Computed values

Ti4C2Te3Se in Amm2 was studied in r2SCAN+rVV10 (remark: doubtful: it includes the strain energy of another functional's geometry), where its mixing energy relative to Ti2CTe2 and Ti2CSe2 in the I4/mmm structure equals -3.466 meV per atom.